Calculated properties

According to PBEsol, atomic N_ads on the (110) face of cubic RuAl (ruthenium monoaluminide) (Pm-3m, cubic) (unreconstructed vicinal (5 4 -1) surface, steps along [1-11], terrace width 10.9 Å, one N per 10.3 Å of step length, N at a mid-terrace site coordinated to 1 terrace Ru) (remark: not checked against measurements; on a coarse k-mesh; may be a saddle) has an energy above the most favorable binding site at the terrace center of 1.7 eV.